Simulation summary

formula & symmetry & case & method & result \\
\hline
Co$_9$Ir & P$\bar{6}$m2 & $\mathrm{Pd_{Co}}$ (site 1 of 5), 3.7% Pd & r2SCAN & D(E) averaged from about 0.4 eV below to about 0.4 eV above E$_F$ 0.833 states/eV per atom; spin polarization around the Fermi energy -61.61 %; cell spin magnetic moment 48.73 Bohr magnetons; largest local magnetic moment (spin contribution) 2.056 Bohr magnetons \\
CaCu2Si & R-3m & (10-10) surface, 7.1 Å film & r²SCAN+rVV10 & work function 3.9 eV \\